Simulation summary

PBEsol gives a two-dimensional crystal of InAl<sub>5</sub>TeSe<sub>3</sub>S<sub>2</sub> (remark: doubtful: the cell and its end members may not have kept one structure) an enthalpy of mixing from the two-dimensional end members In<sub>6</sub>TeSe<sub>3</sub>S<sub>2</sub> and Al<sub>6</sub>TeSe<sub>3</sub>S<sub>2</sub> of the same structure type of -1.246 meV atom⁻¹.